underdense amorphous InGaZnO₄ of density 5.24 g/cm³, Ga atom (with a share of the trapped electrons; neighbours O at 1.86, 1.89 and 1.90 Å; nearest metal In at 2.64 Å; 4.2 Å from the defect) at interstitial H (charge -1; as a hydroxyl; nearest metals Zn at 2.5 Å, Ga at 2.5 Å, In at 2.6 Å, In at 2.7 Å and Zn at 3.0 Å); LAK on r2SCAN geometries (remark: such values missed their lab check; a learned potential made the glass; metals trap two of the electrons, and in HSE06 such forms are almost never as stable as charge +1; includes a lasting rearrangement of the glass); ⁷¹Ga quadrupole coupling C_Q (eQV_zz/h): 15.0 MHz; asymmetry parameter η of the electric field gradient tensor: 0.81